Task: estimate the DFT-r2SCAN result for Y₃IrO (Cmcm, No. 63).
Answer: ratio of the second-largest to the largest principal plasma energy 0.97, planar-surface αs 50 %, T_vis (daylight, 10 nm thick film) 38 %, plasmonic figure of merit −ε′/ε″ at 633 nm 0.00, optical reflectance for 633 nm light 45 % and polarization contrast in reflectance at 633 nm 14 points

Task: estimate the DFT-r2SCAN result for Ca₂AgO₃ (C2/m, No. 12).
Answer: bulk modulus 108 GPa

Task: estimate the DFT-PBEsol result for Ni2TiIn (Fm-3m).
Answer: line resistivity at 8 nm linewidth and 300 K (square cross-section) 69.7 uOhm cm

Q: What does Meep, on r2SCAN give for GaSn₂Bi (I4̄2d, No. 122)?
A: The wire-grid polarizer extinction ratio at 248 nm is 23.2 dB and the wire-grid transmission for the passed polarisation at 248 nm is 52 %.

Task: estimate the r2SCAN+U+rVV10 result for BaCu(CO₃)F₂ (Pbcm, No. 57).
Answer: shear modulus of elasticity 40 GPa and Young's modulus 103 GPa

Task: estimate the DFT-r2SCAN result for Ba₂B₄Se₁₃ (P2₁/c, No. 14).
Answer: net spin moment 0.00 Bohr magnetons per atom

Task: estimate the linear response in PBEsol result for Ba₃Pd₆In₅ (Immm, No. 71).
Answer: electron-phonon coupling parameter λel-ph 0.47

Q: What does DFT-r2SCAN give for Pt₃Ag₅ (R3̄m, No. 166)?
A: The formation energy is -0.05 eV/atom.